Crystal, Space group, System, Method, Remark, Result
Co3Sc2Si, P63/mmc, "(10-10) surface plane, slab thickness = 12.9 Å", HSE06 hybrid DFT, -, electron work function 3.7 eV
Mn2Hf2ZrS8, C2, -, GAM, -, net magnetic moment μ 0.8 μB per atom
MgZn5Se4Te2, P31m, -, r2SCAN meta-GGA, -, mean atomic volume 25 Å³ per atom
ordered Cd0.5Zn0.5O, Cmc21, -, HSEsol, -, computed band-gap energy 1.2 eV
InAl3Sb4, I-42m, -, HSE06 hybrid DFT, -, unit-cell edge length a 6.260 Å; lattice constant c 12.51 Å
NbTe8V3, R-3m, "nanosheet, 2 ML", BEEF-vdW, "doubtful: the cells may differ in a second way, such as a distortion that only some of them made, so their differences needn't come from the stated change", electron work function 5.0 eV
CoGa4Ir2, R-3m, "point defect Ir_Co^×, simulation box of 28 atoms", HSE06 hybrid DFT, -, electronic density of states near the Fermi level (within about 0.4 eV) 0.374 states/eV per atom
CrCu2Se4, I-42m, "nanosheet, 2 ML", HISS, -, computed band-gap energy 1.2 eV
Ge2ScY, Pmc21, "(110) surface plane, slab thickness = 9.4 Å", HSE06 hybrid DFT, -, electronic density of states near the Fermi level (within about 0.2 eV) 0.304 states/eV per atom
AsFrLi2, Pmmn, "(010) surface plane, slab thickness = 17.6 Å", BLYP, -, VBM depth below vacuum 2.2 eV
AuNiPd2, P4/mmm, -, DFT (PBEsol), -, electronic density of states near the Fermi level (within about 0.2 eV) 1.114 states/eV per atom; mean Fermi velocity ⟨v_F⟩ 2.805 10⁵ m/s; spin polarization around the Fermi energy -67.02 %; Hill shear modulus 58.31 GPa; E_VRH 159.2 GPa; elastic stiffness constant C11 272.2 GPa
SrPdNiGa5, Imm2, "(010) surface, 14.2 Å film", HSE06 hybrid DFT, -, electronic density of states near the Fermi level (within about 0.2 eV) 0.332 states/eV per atom
Hf2Sn, I4/mmm, "(001) surface, 9.6 Å film", vdW-DF-C09, doubtful: it includes the strain energy of another functional's geometry, surface energy σ 3.0 J m-2
SrZnGa2Sn, Imm2, -, DFT (PBEsol), -, formation enthalpy -0.4 eV per atom
AlRu5Ti4, P4/mmm, -, HSE06 hybrid DFT, -, elastic stiffness constant C33 466.1 GPa; elastic stiffness constant C44 100.0 GPa; Voigt-Reuss-Hill Poisson ratio ν_VRH 0.275
AuLi2Sn2, I41/amd, "(001) surface plane, slab thickness = 19.6 Å", r2SCAN+SOC, doubtful: it includes the strain energy of another functional's geometry, surface energy σ 1.0 J m-2
Pt8Sr3Zn, Cm, "point defect V_Pt^× (site 2 of 4), simulation box of 36 atoms", HSE12s, -, electronic density of states near the Fermi level (within about 0.4 eV) 0.387 states/eV per atom
In5Sn, R32, -, HSEsol, -, computed band-gap energy 0.0 eV
CdMgTe4Zn2, R3m, "point defect Cd_Zn^× (site 1 of 2), vs. pure elements, 32 atoms/cell", r2SCAN+D3(BJ), doubtful: it includes the strain energy of another functional's geometry, energy of formation -0.1 eV
HfMgSn2, R-3m, "(10-10) surface plane, slab thickness = 8.6 Å", r2SCAN meta-GGA, -, electronic density of states near the Fermi level (within about 0.2 eV) 0.392 states/eV per atom
Bi2IrSc4, C2/c, -, r2SCAN+D3(BJ), -, electronic density of states near the Fermi level (within about 0.4 eV) 0.632 states/eV per atom
Au3CuMg, C2/c, "point defect Sn_Mg, on 1 of 6 sublattice sites", OFR2, -, electronic density of states near the Fermi level (within about 0.4 eV) 0.288 states/eV per atom
Hg4Mg2S2SeTe3, P1, -, HSE06 hybrid DFT, -, computed band-gap energy 0.9 eV
AsP12Sb3, R3m, -, HSE06+D3(BJ), -, electronic density of states near the Fermi level (within about 0.4 eV) 0.141 states/eV per atom